{"formula": "Ba5(BO3)3F", "sg": "Pnma, #62", "xc": "r2SCAN", "cohesive energy [eV atom⁻¹]": 6.18}
{"formula": "gray As", "sg": "R-3m, #166", "xc": "r²SCAN+rVV10", "cohesive energy [eV atom⁻¹]": 3.06, "experimental value": "cohesive energy 2.96 eV per atom"}
{"formula": "gaspéite (NiCO3)", "xc": "r²SCAN+rVV10", "cohesive energy [eV atom⁻¹]": 5.69}
{"formula": "tetragonal Cd3P2", "xc": "r2SCAN", "cohesive energy [eV atom⁻¹]": 2.15}
{"formula": "SrHI3O9", "sg": "P2_1/c, #14", "xc": "r2SCAN", "cohesive energy [eV atom⁻¹]": 3.31}
{"formula": "oldhamite (CaS)", "case": "at the r2SCAN geometry", "xc": "diffusion Monte Carlo", "cohesive energy [eV atom⁻¹]": 4.80, "experimental value": "cohesive energy 925 kJ/mol (heats of formation)"}
{"formula": "rock-salt TiN", "sg": "Fm-3m", "xc": "r²SCAN+rVV10", "cohesive energy [eV atom⁻¹]": 6.88, "experimental value": "cohesive energy 6.7 eV per atom (rock-salt)"}
{"formula": "orthorhombic LaFeO3", "xc": "r2SCAN", "cohesive energy [eV atom⁻¹]": 6.21}
{"formula": "KTP-type KTiO(AsO4)", "xc": "r²SCAN+rVV10", "cohesive energy [eV atom⁻¹]": 5.28}
{"formula": "KOH", "sg": "P21/c", "xc": "r²SCAN+rVV10", "cohesive energy [eV atom⁻¹]": 3.52, "experimental value": "KOH (P21/m): cohesive energy 980.82 kJ/mol (enthalpy of atomisation at 298 K)"}
{"formula": "corundum-type Ti2O3", "sg": "R-3c, #167", "xc": "r²SCAN+rVV10", "cohesive energy [eV atom⁻¹]": 6.90, "experimental value": "cohesive energy 6.7 eV per atom (heat of atomization of crystalline solid)"}
{"formula": "hexagonal YMnO3", "sg": "P6_3cm, #185", "xc": "r²SCAN+rVV10", "cohesive energy [eV atom⁻¹]": 6.36}